## LaCoNiP2 (#119), (001) plane strained biaxially by +2%, remaining dimensions unchanged
DFT-r2SCAN results
wavenumber of the lowest-lying optical phonon at the Brillouin zone centre (negative if imaginary): 104.2 cm⁻¹